DFT results

Lu2YAs3 (space group #139) was studied in SevenNet-l3i5 (machine-learned potential), where its lowest optical phonon at the zone centre (negative if imaginary) equals 55.07 cm⁻¹.
Within GGA-PBEsol, SnCo6Cr (space group #123) (remark: doubtful) is found to have a density of 9.624 g/cm³, a mean distance to the nearest neighbour of 2.440 Å, a lattice constant a of 3.574 Å, a lattice constant c of 7.082 Å and a mean distance from the Co site to its 12 nearest neighbours of 2.521 Å.
Within PET-OMat-S (machine-learned potential), W3Se4 (space group #176) is found to have an energy of formation of -0.11 eV per atom.
Cu4RhTa (space group #216) was studied in HSE (remark: doubtful: it includes the strain energy of another functional's geometry), where its energy of formation equals -0.11 eV per atom.
Within MACE-MPA-0 (machine-learned potential), Cd4S2SeTe (space group #156) (-3% [0001] uniaxial strain, lateral dimensions fixed) (remark: without LO-TO splitting) is found to have a top optical phonon of 271 cm⁻¹.
ZnMgTe2 (space group #31) ([100] axis strained uniaxially by +1%) was studied in PET-MAD-S 1.6+D3(BJ) (machine-learned potential), where its energy relative to the unstrained cell equals 0.449 meV/atom and its uniaxial stress, positive in tension equals 0.466 GPa.
Ga4Pd2Sc (space group #166) ([11-20] axis strained uniaxially by -2%) was studied in HSE12s, where its calculated band gap equals 0.00 eV.
FeMn4 (space group #87) was studied in MEAM (force field) (remark: doubtful: it relaxed to a cell whose proportions differ from the given one's by over 8%; without LO-TO splitting), where its top optical phonon equals 230 cm⁻¹.
Within MS0, Ti5W (space group P6/mmm) is found to have an energy of formation of 0.07 eV per atom.
Within GLLB-SC, ullmannite-type BiIrSe ([111] axis strained uniaxially by +0.8%) is found to have a hole mass (harmonic mean over directions) of 0.303 m_e.
Ta2CaKO6 (space group #65) was studied in r²SCAN, where its energy of formation equals -3.05 eV per atom.
Within GGA-PBEsol, CoFeMn2O4 (space group #82) (remark: not the ground state) is found to have a net moment of 1.84 μB per atom.
Within r²SCAN+D3(BJ), TaMo3S7Te (space group P3m1) (+2.25% shear strain between [11-20] and [1-100]) is found to have a density of states within about 0.4 eV of the Fermi level of 0.216 states/eV per atom, an energy relative to the unstrained cell of 2.357 meV/atom and a shear stress of 1.756 GPa.
Within GGA-PBEsol, Fe9Al8In4 (space group P1) (+0.75% biaxial strain in the (100) plane) is found to have a lattice constant a of 6.293 Å, a lattice constant b of 6.537 Å, a lattice constant c of 7.996 Å, a density of 6.456 g/cm³, a mean distance to the nearest neighbour of 2.476 Å and a shortest distance from In to its first shell of neighbours of 2.549 Å.
CaGeTe2O8 (space group R-3m) was studied in SCAN (remark: doubtful: it includes the strain energy of another functional's geometry), where its energy of formation equals -1.32 eV per atom.
Within r²SCAN, IrNa2F6 (space group #162) (+1% biaxial strain in (0001), no Poisson relaxation) is found to have a largest spin moment on one atom of 0.606 μB.
Cr5NiTe8 (space group P2/m) was studied in SOGGA11, where its density of states within about 0.4 eV of the Fermi level equals 0.534 states/eV per atom, its spin polarisation near the Fermi level equals 36.86 % and its largest spin moment on one atom equals 2.886 μB.
Pt7Zr2 (space group #12) was studied in r²SCAN, where its calculated band gap equals 0.00 eV.
Pt2Nb2S6TeSe (space group #8) was studied in PBEsol+DMFT, where its largest lasting moment of a d shell in the paramagnet equals 0.157 μB, its largest instantaneous moment of a d shell equals 1.683 μB and its mass enhancement of the quasiparticles equals 1.074.
Tl4SSe (space group #12) was studied in r²SCAN+rVV10, where its shortest distance from S to its first shell of neighbours equals 2.909 Å and its longest distance from S to its first shell of neighbours equals 2.944 Å.
Within N12, coesite (SiO2) (space group #15) is found to have a calculated band gap of 6.11 eV. Experimentally, SiO2 (phase not stated) has a band gap of 9.0 eV (indirect).
Within MACE-MPA-0 (machine-learned potential), Ga4SnS7 (space group #7) (+1% biaxial strain parallel to (001)) is found to have an energy relative to the unstrained cell of 1.100 meV/atom and a mean in-plane stress, positive in tension of 0.699 GPa.
Within optB86b-vdW, BiBa4O6 (space group #167) (+2.4% biaxial strain parallel to (10-10)) is found to have a density of states within about 0.4 eV of the Fermi level of 0.235 states/eV per atom.
Within GGA-PBEsol, IrFe2Rh6Ti3 (space group #12) is found to have an energy of formation of -0.54 eV per atom.
Within GGA-PBEsol, Mg6FeGe2 (space group #189) (-3% biaxial strain parallel to (11-20)) is found to have a volume of 17.5 Å³ per atom.
VZrHf2N4 (space group #47) (at the lattice parameters of Hf2ZrTiN4) was studied in HSE, where its net moment equals 0.26 μB per atom.
SnIn2SrO6 (space group #148) was studied in GGA-PBEsol, where its volume equals 15.5 Å³ per atom.
BiIn (space group #129) (+1.5% biaxial strain parallel to (100)) was studied in GGA-PBEsol, where its lowest optical phonon at the zone centre (negative if imaginary) equals 39.63 cm⁻¹.
InHfSc (space group #129) was studied in GGA-PBEsol, where its energy of formation equals -0.23 eV per atom.
Within HSE, PuNaCO5 (space group #194) (+3.6% biaxial strain parallel to (11-20)) is found to have a calculated band gap of 4.36 eV.
Within HSE, Ge3Si3N8 (space group #146) (+0.75% biaxial strain parallel to (0001)) is found to have a calculated band gap of 4.46 eV.
Within HSE03, Ni2TaB4 (space group #71) (pressurized to 3 GPa) is found to have a calculated band gap of 0.00 eV.